Calculations on zinc-blende gallium monoarsenide (uniaxially strained by +0.8% along [110]) with DFT-PBE (remark: doubtful: the gap is so narrow that the bands may be crossed or inverted) yield a theoretical electronic band gap of 0.09 eV. In the lab, unstrained GaAs (F-43m) shows a band gap of 1.43 eV (bulk).

With LDA+U, we obtain for Sn5Ge3O8 (Cm) a theoretical electronic band gap of 0.80 eV.